DFT results

Task: estimate the r²SCAN+rVV10 result for Cd3GeBr8 (R-3m, rhombohedral).
Answer: centroid of the occupied Br 4p PDOS (E_VBM = 0) -2.29 eV

Task: estimate the r2SCAN meta-GGA result for Ga2Mg9Sr (I41/amd, tetragonal).
Answer: free-carrier plasma energy without interband screening 3.37 eV, smallest principal value of unscreened ħω_p 3.15 eV, lowest-energy plasmon 11.15 eV, −ε1/ε2 at 633 nm 0.97, opaque-surface solar absorptance α_sol 24 % and visible light transmission (VLT) through a 10 nm film 17 %

Q: What does r2SCAN meta-GGA give for Zr4ZnAlN2 (P-6m2)?
A: The imaginary part of the dielectric constant due to interband transitions at 0.5 eV is 48, the imaginary part of the dielectric constant due to interband transitions at 0.75 eV is 34, the imaginary part of the dielectric constant due to interband transitions at 1 eV is 39, the imaginary part of the dielectric constant due to interband transitions at 1.25 eV is 38, the imaginary part of the dielectric constant due to interband transitions at 1.5 eV is 25 and the imaginary part of the dielectric constant due to interband transitions at 2 eV is 17.

Q: What does r²SCAN+rVV10 give for C28H24N2O2S (C2, monoclinic)?
A: The second-order elastic constant C44 is 6.2 GPa, the second-order elastic constant C55 is 6.1 GPa, the second-order elastic constant C66 is 1.0 GPa, the second-order elastic constant C15 is 3.1 GPa, the second-order elastic constant C25 is -0.8 GPa and the second-order elastic constant C35 is -3.7 GPa.

Task: estimate the r2SCAN meta-GGA result for Heusler FeRu2Si.
Answer: magnetisation μ0M 0.94 T and electron spin polarisation at εF 80 %

Q: What does r2SCAN meta-GGA give for ZrTiSb2 (P21)?
A: The second-order elastic constant C46 is 0.4 GPa.

Q: What does r2SCAN meta-GGA give for CrMo2Ge (P42/mmc, tetragonal)?
A: The mean atomic volume is 15 A^3/atom.

Q: What does r2SCAN meta-GGA give for Y2Sr3Ge3O12 garnet?
A: The n-type DOS effective mass is 0.42 mₑ, the conduction band effective density of states Nc at 300 K is 6.9e+18 cm^-3, the ΔE to next CB is 1.63 eV, the hole mass is 4.2 mₑ, the mdh* is 6.9 mₑ and the Nv at 300 K is 4.6e+20 cm^-3.

Q: What does r2SCAN meta-GGA give for PaCe2Ca3P6 (C2/m, monoclinic)?
A: The minimum Pa–P interatomic distance is 2.77 angstrom, the minimum Ce–P interatomic distance is 2.88 angstrom and the minimum Ca–P interatomic distance is 2.95 angstrom.

Q: What does HSE06 hybrid DFT give for Pb8O13P2 (C2/m, monoclinic)?
A: The calculated band gap is 3.0 eV.

Q: What does r2SCAN meta-GGA give for Sr3Ga2P4 (C2/c)?
A: The shear modulus μ is 31.7 GPa, the Young modulus is 79.5 GPa, the negative ratio of transverse to axial strain is 0.25, the density is 3.89 g cm⁻³, the inverse volume compressibility is 53.4 GPa and the A^U is 0.53.
Measurements on it find a density of 3.931 g/cm³ (monoclinic, single crystal, 200 K, X-ray density).

Task: estimate the r2SCAN meta-GGA result for AlNi8Ge2 (Immm, orthorhombic).
Answer: orbital-resolved DOS at EF for Ni 3d (eV⁻¹ per Ni atom) 0.55, orbital-resolved DOS at EF for Al 3p (eV⁻¹ per Al atom) 0.19, orbital-resolved DOS at EF for Ge 4s (eV⁻¹ per Ge atom) 0.042 and orbital-resolved DOS at EF for Ge 4p (eV⁻¹ per Ge atom) 0.21

Task: estimate the r²SCAN+rVV10 result for V2TaSe2S4 (P3m1, trigonal).
Answer: ⟨q_Bader⟩(Ta) 1.57 e, ⟨q_Bader⟩(V) 1.54 e, ⟨q_Bader⟩(Se) -0.76 e and ⟨q_Bader⟩(S) -0.78 e

Task: estimate the r2SCAN meta-GGA result for Ni2Ca2Si (C2/c, monoclinic).
Answer: mean atomic volume 19 A^3/atom

Task: estimate the HSE06 hybrid DFT result for caesium dichloroiodide (CsICl2) (R-3m, rhombohedral).
Answer: calculated minimum direct band gap 3.59 eV, calculated E_gap with SO coupling 3.17 eV and calculated min. direct gap (incl. SOC) 3.40 eV

Q: What does r2SCAN meta-GGA give for Ga3RhRu2Sc3 (P-62m, hexagonal)?
A: The size of the Ga NMR quadrupolar coupling CQ is 22.4 MHz and the maximum gallium nuclear quadrupole resonance (NQR) frequency is 11.2 MHz.